| formula | symmetry | measured | functional | result |
|---|---|---|---|---|
| LiYZn4 | Cmmm | - | DFT (r2SCAN) | intrinsic resistivity at 300 K 27.5 micro-ohm cm |
| Tl2SeO3 | Cc | - | DFT (r2SCAN) | effective mass of electrons 1.07 m_e |
| MgP2O6 | C2/c | MgP2O6 (amorphous): refractive index = 1.4974 (at 546.06 nm, melt-quenched glass) | r²SCAN, of the electrons alone, at long wavelengths | birefringence δ 0.037; index of refraction 1.578 |
| AuTe₂I | Pmma, #51 | - | r²SCAN+rVV10 | spin polarization P of the electric current (P < 0 for minority spin) 0.0 %; rms Fermi velocity 4.45 10⁵ m/s; minimum plasma frequency over all directions 1.27 eV; resistivity–MFP product 122.9 10⁻¹⁶ Ω m²; ρ × λ (best axis) 112.1 10⁻¹⁶ Ω m²; (ρλ)_max (worst axis) 146.4 10⁻¹⁶ Ω m² |